Calculated properties

Within PET-OMat-S (machine-learned potential), a substitutional lead impurity at the aluminum site (site 3 of 4) in ordered Ga0.5Al0.5P (P3m1) (1 in 16) is found to have a substitutional energy of 2.3 eV.

Within DFT (r2SCAN), a neutral platinum vacancy in MoCo4Pt intermetallic (F-43m) (24-atom cell) (remark: doubtful) is found to have an average outward displacement of the defect's nearest neighbors of 0.003 Å and a maximum host-atom displacement of 0.046 Å.

Within hybrid DFT (HSE06), a neutral V-on-I antisite (next to 1 Cd and 2 V) in a sheet of VCdI4 (36-atom cell) is found to have a calculated maximum gap around the Fermi energy of 1.750 eV, a calculated ε(lowest unoccupied) − ε(highest occupied) of 1.750 eV, a net magnetic moment of the simulation cell (spin only) of 20 Bohr magnetons and a maximum local spin moment of 2.822 Bohr magnetons.

Within DFT (PBEsol), BaRuO4F (C2/m) is found to have an a-axis lattice constant of 10.46 Å, a lattice constant b of 8.277 Å and a lattice constant c of 7.342 Å.

Within DFT (PBEsol), a substitutional copper impurity at the aluminum site in alpha-Al2O3 (R-3c) (1 in 16) is found to have a net magnetic moment of the simulation cell (spin only) of 1.999 Bohr magnetons and a maximum local spin moment of 0.890 Bohr magnetons.

A substitutional platinum impurity at the vanadium site in A15 V3Pd (1 in 24) was studied in WC (remark: doubtful: it includes the strain energy of another functional's geometry), where its substitutional energy equals -1.0 eV.

Within DFT (r2SCAN), IrCuS3 (C2/m) is found to have a cell volume per atom of 17 Å³/atom.

A substitutional tellurium impurity at the sulfur site in NbMoSSe3 (Pmm2) (1 in 4) was studied in GFN1-xTB (tight binding), where its density of states within about 0.4 eV of the Fermi energy equals 0.614 states/eV per atom.

Within PET-OMAD-S (machine-learned potential), a neutral tungsten antisite on the silicon site (next to 1 Nb, 5 Si, 3 Ta and 1 W) in tantalum niobium tungsten silicide TaNbWSi6 (Fmm2) (27-atom cell, from the pure elements) is found to have a ΔEf of 2.5 eV.

Mo substituting for V in Ta5VSn2 (P-4m2) (1 in 4) was studied in DFT (r2SCAN), where its substitutional energy equals -0.3 eV.

The (100) surface of HgTl4S2 (P-1) (11.6 Å film) was studied in DFT (r2SCAN), where its avg. NN distance rNN equals 2.883 Å, its distance between the top and bottom atomic planes of the slab equals 10.72 Å and its closest atom–atom distance equals 2.724 Å.

A neutral chlorine vacancy in a sheet of silver hafnium chloride Ag2HfCl6 (36-atom cell) was studied in hybrid DFT (HSE06), where its calculated maximum gap around the Fermi energy equals 2.232 eV, its calculated ε(lowest unoccupied) − ε(highest occupied) equals 1.235 eV, its net magnetic moment of the simulation cell (spin only) equals 1 Bohr magnetons and its maximum local spin moment equals 0.145 Bohr magnetons.

Within DFT (PBEsol), a substitutional antimony impurity at the germanium site (site 2 of 4) in scandium niobium germanide Sc2Nb3Ge3 (Amm2) (1 in 12) is found to have a substitutional energy of 0.5 eV.

Within DFT (r2SCAN), Pt5S4 (P21/c) is found to have a cell volume per atom of 17 Å³/atom.

La4RhIn intermetallic (C2/c) was studied in DFT (r2SCAN), where its closest atom–atom distance equals 2.808 Å.

Within DFT (r2SCAN), the tantalum vanadium boride TaVB3 (Cmcm) is found to have a cell volume per atom of 9 Å³/atom.

the (110) Si2CGe surface (Fmm2) (4.9 Å film) was studied in hybrid DFT (HSE06), where its valence band maximum below the vacuum level equals 5.1 eV.

Within hybrid DFT (HSE06), a (110)-oriented surface of VWPd4 intermetallic (P4/mmm) (5.8 Å film) is found to have an E_vac − EF of 4.5 eV.

Within DFT (PBEsol), a (100)-oriented surface of zirconium tantalum carbide Zr3Ta2C5 (C2/m) (9.3 Å film) is found to have an E_vac − EF of 4.6 eV.

Within r2SCAN-L, MgYPt2 intermetallic (Fm-3m) is found to have a density of states within about 0.2 eV of the Fermi energy of 0.464 states/eV per atom and a mean Fermi speed of 7.624 10⁵ m/s.

Within PBEsol+DMFT, NbMo3Cu2Al6 intermetallic (P3m1) is found to have a maximum long-time d-shell magnetic moment in the paramagnetic phase of 0.194 Bohr magnetons, a maximum equal-time d-shell moment of 1.802 Bohr magnetons and a quasiparticle mass enhancement 1/Z of 1.129.

Within DFT (r2SCAN), a (010)-oriented surface of cesium silver copper oxide Cs2AgCuO4 (Amm2) (5.2 Å film) is found to have a surface energy of 0.2 J m-2.

Within hybrid DFT (HSE06), the (010) surface of In4GaTe3Se2 (R3m) (8.4 Å film) (remark: doubtful: it includes the strain energy of another functional's geometry) is found to have a surface energy of 0.1 J m-2.

K3RbCu2Au2Cl4Br8 (P-4m2) was studied in DFT (r2SCAN) (remark: doubtful: two programs disagree under PBEsol), where its effective mass of electrons equals 0.22 m₀.

Within DFT (r2SCAN), a (100)-oriented surface of MnFe7 intermetallic (Cmmm) (4.2 Å film) is found to have a density of states within about 0.2 eV of the Fermi energy of 0.761 states/eV per atom, a spin polarization near the Fermi level of -52.20 % and a maximum local spin moment of 4.267 Bohr magnetons.

A substitutional tin impurity at the silicon site (site 1 of 3) in breyite (CaSiO3) (P-1) (1 in 6) was studied in SevenNet-l3i5+D3(BJ) (machine-learned potential), where its substitutional energy equals 5.0 eV.

Within DFT (r2SCAN), a (001)-oriented surface of MgYRh intermetallic (Pnma) (12.7 Å film) is found to have a density of states within about 0.2 eV of the Fermi energy of 0.512 states/eV per atom.

Within optB88-vdW, Pt substituting for Cu in Ti5Cu (Cmmm) (1 in 6) is found to have a density of states within about 0.4 eV of the Fermi energy of 1.504 states/eV per atom.

A substitutional fluorine impurity at the oxygen site in scandium titanium tin oxide Sc2Ti2Sn2O (I4/mmm) (1 in 5) was studied in vdW-DF-C09, where its density of states within about 0.4 eV of the Fermi energy equals 0.893 states/eV per atom.

Within DFT (r2SCAN), the neutral zirconium self-interstitial in zirconium titanium nitride ZrTi2N (Cmmm) (36-atom cell, from the pure elements) is found to have a ΔEf of 5.7 eV.

A neutral N vacancy (next to 2 Ca, 3 Hf and 1 Sc) in CaScHf2N4 (Imma) (32-atom cell, from the pure elements) was studied in hybrid DFT (HSE06) (remark: doubtful: it includes the strain energy of another functional's geometry), where its ΔEf equals 4.1 eV.

Within DFT (PBEsol), a (0001)-oriented surface of BaAu3Bi3 intermetallic (P63/m) (12.0 Å film) is found to have a density of states within about 0.2 eV of the Fermi energy of 0.270 states/eV per atom.